Compound & Space group & System & Theory & Remark & Result \\
\hline
ZrS2 & - & sheet, +1% biaxial strain in its plane & PBEsol & - & energy relative to the unstrained cell 2.046 meV/atom; mean in-plane stress, positive in tension 0.899 N/m \\
gallium aluminum arsenide Ga$_{2}$AlAs$_{3}$ & No. 156 & (10-10) in-plane biaxial strain of -1.6% & GFN1-xTB (tight binding) & - & energy relative to the unstrained cell 4.184 meV/atom; mean in-plane stress, positive in tension -1.844 GPa \\
barium zirconium titanium oxide Ba$_{2}$ZrTiO$_{6}$ & No. 25 & +1.5% shear deformation between [001] and [100] & rigid-ion Morse (force field) & doubtful & energy relative to the unstrained cell 0.956 meV/atom; shear stress 1.471 GPa \\
niobium hafnium oxide NbHf$_{3}$O$_{8}$ & No. 21 & uniaxial strain ∥ [100]: +1.6% & PET-MAD-S 1.6 (machine-learned potential) & - & energy relative to the unstrained cell 1.446 meV/atom; uniaxial stress, positive in tension 2.122 GPa \\
scandium indium gallium oxide ScInGa$_{2}$O$_{6}$ & No. 146 & (0001) in-plane biaxial strain of +0.75% & MACE-MPA-0 (machine-learned potential) & - & energy relative to the unstrained cell 1.377 meV/atom; mean in-plane stress, positive in tension 2.592 GPa \\
scandium aluminum nitride Sc$_{3}$AlN$_{4}$ & No. 123 & uniaxial strain ∥ [110]: -2.4% & PBEsol & - & energy relative to the unstrained cell 7.756 meV/atom; uniaxial stress, positive in tension -10.04 GPa \\
Te-I & - & uniaxial strain ∥ [11-20]: +1.6% & AM05 & - & energy relative to the unstrained cell 0.666 meV/atom; uniaxial stress, positive in tension 0.395 GPa \\
GeSn5N8 & F-43m & +1.5% uniaxial strain along [001] & SCAN & - & energy relative to the unstrained cell 1.800 meV/atom; uniaxial stress, positive in tension 3.230 GPa \\
Mn$_{6}$ZnGeC$_{2}$ & No. 123 & +2.25% shear deformation between [100] and [001] & PET-OMat-S (machine-learned potential) & - & energy relative to the unstrained cell 0.969 meV/atom; shear stress 1.240 GPa \\
indium gallium nitride In$_{2}$GaN$_{3}$ & No. 156 & (0001) in-plane biaxial strain of -3% & GFN1-xTB (tight binding) & - & energy relative to the unstrained cell 13.99 meV/atom; mean in-plane stress, positive in tension -4.861 GPa \\
Sn$_{3}$SiC$_{4}$ & No. 215 & (001) in-plane biaxial strain of +1.5% & PBEsol & - & energy relative to the unstrained cell 4.852 meV/atom; mean in-plane stress, positive in tension 3.629 GPa \\
cuprite-type Ag$_{2}$O & - & uniaxial strain ∥ [110]: +1.6%, transverse dimensions constant & PBE & - & energy relative to the unstrained cell 0.843 meV/atom; uniaxial stress, positive in tension 1.122 GPa \\